Simulation summary

r2SCAN+rVV10 predicts that Ba2CaGaTe5 (Cmc2_1) has a hole effective mass along the b axis of 0.93 mₑ, an a-axis hole mass mh,a of 1.9 mₑ and a c-axis hole mass mh,c of 2.2 mₑ.